First-principles data

crystal & symmetry & system & functional & remark & calculated energy gap [eV] & lab value \\
\hline
Mg$_2$C$_3$ & Pnnm & +4.5% shear strain between [001] and [010] & HLE17 & - & 2.26 & - \\
Cd4ZnSe5 & I-4m2 & - & DFT (LDA) & - & 0.51 & - \\
zinc-blende MgSe & F$\bar{4}$3m & +2.4% biaxial strain in the (001) plane, other dimensions held & DFT-r2SCAN & - & 3.07 & unstrained MgSe (zinc blende, F-43m): band gap = 4.05 eV (300 K) \\
CaInSiH & P3m1 & on the lattice of CaInGeH & DFT-HSE06 & - & 0.85 & - \\
LiHSe & Amm2 & - & DFT-HSE06 & - & 2.77 & - \\
HfSe$_2$BrCl & P1 & - & DFT-r2SCAN & - & 1.74 & - \\
CdP$_4$ & P2$_1$/c & - & HISS & - & 1.27 & band gap = 1.15 eV (monoclinic, polycrystal, thermal gap from electrical measurements, resistivity and Hall constant) \\
Rb$_2$SBr$_6$ & Fm$\bar{3}$m & - & DFT-HSE06 & - & 2.36 & - \\
LiSiNO & Pmmn & - & QSGW & - & 6.91 & - \\
BaMgCu & P4/nmm & on the lattice of BaMgAu & DFT-HSE06 & - & 0.00 & - \\
InAlB2P4 & Pmm2 & at 7.5 GPa & GW (G0W0@HSE06) & - & 0.93 & - \\
LaRhNiGa$_2$ & I$\bar{4}$m2 & on the lattice of SrRhNiGa2 & TM & - & 0.00 & - \\
BTeF & P3m1 & - & DD-PBE0 & - & 2.80 & - \\
Si$_2$S$_3$O & C2 & +3% biaxial strain in the (010) plane, other dimensions held & DFT-HSE06 & - & 4.48 & - \\
Ti$_2$Hf$_2$CN$_3$ & Imm2 & - & OFR2 & - & 0.00 & - \\
LaAgCdSb2 & P3m1 & - & DFT-HSE06 & - & 0.55 & - \\
SnS$_2$ & I$\bar{4}$2d & - & HSE12s & - & 3.03 & SnS2 (CdI2 type, P-3m1): band gap = 2.21 eV (indirect, optical absorption) \\
Rb2FeBr4 & I4/mmm & - & DFT-HSE06 & not the ground state & 3.23 & - \\
Ca3TaO4 & P2/c & - & TM & doubtful: a missing or small moment may come from starting with too little spin, or none & 0.00 & - \\
BaO2 & Cmcm & - & DFT-HSE06 & - & 4.24 & - \\
Ba$_4$Y$_3$BiO$_{10}$ & P1 & - & HISS & - & 4.89 & - \\
Sr$_2$Ga$_3$Ge & Pmm2 & on the lattice of Sr2Al3Ge & DFT-HSE06 & - & 0.00 & - \\
CuO & I4$_1$/a & on the lattice of AgO & DFT-HSE06 & - & 0.66 & - \\
CsRbMg3SiAs4 & P2 & +3% shear strain between [010] and [100] & DFT-HSE06 & - & 1.74 & - \\
FePt$_4$Ni$_4$ & I4/mmm & - & DFT-HSE06 & - & 0.00 & - \\
ordered CsLaS$_{0.5}$Se$_{1.5}$ & P3m1 & +1.5% biaxial strain in the (0001) plane & DFT-HSE06 & - & 3.10 & - \\
LaAuN & P4/nmm & - & DFT-HSE06 & - & 0.00 & - \\
Ti$_6$In$_2$N & P$\bar{3}$m1 & - & DFT (LDA) & - & 0.00 & - \\
SrFe$_2$Sb$_2$ & P$\bar{3}$m1 & - & DFT-HSE06 & doubtful: it relaxed to a cell whose proportions differ from the given one's by over 8% & 0.00 & - \\
VPtS$_3$Te & P3m1 & on the lattice of SnPtS3Te & rVV10 & - & 0.00 & - \\
CsZnP & P63/mmc & - & DFT-HSE06 & - & 1.18 & - \\
ordered LiIn$_{0.5}$Al$_{0.5}$Se$_{0.5}$S$_{1.5}$ & P1 & - & DD-PBE0 & - & 4.24 & - \\